Calculated properties

bare (0001) face of ruthenium, reaction Ru(EtCp)2 → C14H17Ru* + H* (by C-H scission; Ru(EtCp)2 = bis(ethylcyclopentadienyl)ruthenium) at a full inhibitor layer of (dimethylamino)trimethylsilane (bound by SiMe3(NMe2) → SiC5H14N* + ½ H2; 1.9 per nm²), less one molecule per cell,, 1.57 nm² cell, gas at 10 Pa by transition-state theory on optB88-vdW//r2SCAN+rVV10 (remark: not checked against measurements; an unconfirmed saddle; with estimated vibrations) → common logarithm of the rate coefficient for the reverse process (per second) at 250 °C 9.8, decadic logarithm of the reaction probability per incident molecule at 250 °C 0.0